crystal	case	theory	remark	result
an O vacancy near the interface of monoclinic ZrO2(001) on amorphous SiO2	3.5 Å into the amorphous SiO2 from interface 2, at a site bonded to 2 Si, Fermi level at the VBM of monoclinic ZrO2, against O2 molecules	HSE06	one site in one model; a nearby site is lower; a lower state of another sort isn't counted; includes a wider rearrangement of the stack; not checked against measurements	E_form(q = +2) 0.77 eV
near-interfacial V_Si center in a SiO2-on-Si(111) stack	0.7 Å into the Si from interface 2, at a site bonded to 1 O + 3 Si, Fermi level at the VBM of Si, against Si	HISS	one site in one model; a nearby site is lower; a lower state of another sort isn't counted; the defect moves or rebonds away from this site; not checked against measurements	E_form(q = +2) 4.29 eV
an O vacancy near the interface of amorphous ZrO2 on amorphous Al2O3	2.0 Å into the amorphous ZrO2 from interface 1, at a site bonded to 3 Zr, Fermi level at the VBM of amorphous ZrO2, against O2 molecules	r2SCAN	one site in one model; not converged with the cell's size; not checked against measurements	E_form(q = -1) 10.13 eV
NH2(ads) on I-precovered Mo(321) with an I areal density of 6.3 × 10^14 cm⁻²	lateral cell area: 1.11 nm²	rev-vdW-DF2	this method missed its lab check on clean surfaces	E_form using NH3 gas and H2 gas as references -1.10 eV; adsorption energy penalty vs. the clean surface (positive = weaker binding) 0.63 eV
interstitial O defect in the near-interface region of a SiO2/4H-SiC(1-100) stack	d = 0.1 Å into a-SiO2 (interface 2), coordination 3 Si for charge +2 and 2 Si for charge -2, Fermi level at the 4H-SiC valence-band maximum, μ from O2 molecules	HSE06	one site in one model; not checked against measurements	E_form(q = 0) -1.30 eV
BH2 adsorbed on Ir(111) precovered with 2.5 Me-amd per nm²	1.61 nm² cell, Me-amd: N,N'-dimethylacetamidinate	RPBE//rev-vdW-DF2	the same calculation in rev-vdW-DF2 missed its lab check on clean surfaces	E_form using BH3 gas and H2 gas as references -1.39 eV
a Si vacancy near the interface of HfO2/SiO2 on Si0.5Ge0.5(001) strained to Si	7.4 Å into the Si0.5Ge0.5 from interface 1, the upper (001) face of Si0.5Ge0.5 against SiO2, at a site bonded to 4 Si, Fermi level at the VBM of Si0.5Ge0.5, against Si	HSE06	one site in one model; the defect moves or rebonds away from this site; its rebonding leaves an atom further out short of a bond; not checked against measurements	E_form(q = -2) 3.36 eV
V_O defect in the interface region of a-La2O3 on a-HfO2	4.3 Å from interface 1 in a-HfO2, coordinated by 3 Hf, E_F at the a-La2O3 VBM, chemical potential referenced to O2 molecules	HSE06	one site in one model; not checked against measurements	E_form(q = +1) 3.50 eV; E_form(q = 0) 6.65 eV